Calculated properties

With HSE, we obtain for cubic Ag4 Bi3 Cu4 Sb1 (space group P-43m, #215) a heat of formation of 0.07 eV per atom.
With PBEsol+D3(BJ)-ATM, we obtain for tetragonal Mg2 N2 O1 S1 Sc2 (space group I4/mmm, #139) a conduction-band effective mass of 0.24 m0.
Calculations on cubic Ag3 K1 Se4 Sn1 (space group P-43m, #215) with r²SCAN yield a heat of formation of -0.39 eV per atom.
Calculations on rhombohedral Li1 O6 Sc1 Sn2 (space group R3, #146) ([0001] axis strained uniaxially by -2.4%) with PET-OMat-S (machine-learned potential) yield an atomic volume of 11.8 Å³/atom.
With r²SCAN+rVV10, we obtain for triclinic Mo3 S2 Se3 Te1 (space group P1, #1) a theoretical Eg^dir of 0.547 eV.
With DFT-LDA, we obtain for orthorhombic Br1 C1 N1 (space group Pmmn, #59) (under 2 GPa) a theoretical Eg^dir of 4.379 eV.
In experiments on unstrained InTe (I4/mcm), the hole mobility is 150 cm²/(V s). With PBEsol on HSE06 bands+SOC, we obtain for InTe (space group R3m) (-3% biaxial strain in the (0001) plane) a spherically averaged electron mobility μn (300 K) of 222.3 cm²/(V s), an electron mobility μn (avg. in strained plane, T = 300 K) of 193.4 cm²/(V s), an electron drift mobility at 300 K, perpendicular to the strain plane of 280.1 cm²/(V s), a μp at 300 K (isotropic average) of 199.9 cm²/(V s), an average μh in the strain plane at 300 K of 80.23 cm²/(V s) and a μh,⊥ (⊥ to strained plane, T = 300 K) of 439.1 cm²/(V s).
Calculations on tetragonal In2 La5 Lu1 N2 (space group I4/mmm, #139) with r²SCAN+SOC yield an atomic volume of 26.0 Å³/atom.
With r²SCAN, we obtain for tetragonal In1 Mg1 Ni2 (space group P4/mmm, #123) a phonon-limited in-plane resistivity ρab at 300 K of 8.298 μΩ·cm, a phonon-limited resistivity along the c axis at 300 K of 6.772 μΩ·cm, an electron-phonon coupling constant λ of 0.245 and an electron MFP at 300 K of 13.45 nm.
Calculations on SrTiNiAs2 (space group I-4m2) with PET-OMat-S (machine-learned potential) yield an atomic volume of 20.5 Å³/atom.
Calculations on orthorhombic Ag1 Ti1 (space group Pmma, #51) with LDA+SOC yield a net magnetization of 0.24 μB per atom.
With r²SCAN, we obtain for trigonal ordered CdS0.25Se0.5Te0.25 (space group P3m1, #156) (remark: doubtful) a lattice contribution to the c-axis thermal conductivity at 300 K of 4.067 W/(m·K).
Calculations on tetragonal ordered ZnS0.5Se0.5 (space group P-4m2, #115) (under 1.5 GPa) with Stillinger-Weber (force field) yield an atomic volume of 21.0 Å³/atom.
Calculations on monoclinic As1 Au1 C1 O1 (space group P21/m, #11) with rVV10 yield a mean distance d_avg of the 2 nearest atoms from the Au site of 2.548 Å.
In the lab, Cu1 Mg2 (orthorhombic, Fddd) shows a formation enthalpy of -0.102 eV/atom (298 K). With r²SCAN+rVV10, we obtain for hexagonal Cu1 Mg2 (space group P63/mmc, #194) a heat of formation of 0.00 eV per atom.
With optB88-vdW, we obtain for Co4AlIn2Ge (space group Pmmm) (+1.5% biaxial strain in the (001) plane) a density of states N(E) averaged over approximately EF ± 0.2 eV of 0.520 states/eV per atom, a DOS spin polarization near EF of 30.44 % and a highest spin magnetic moment among all atomic sites of 0.603 Bohr magnetons.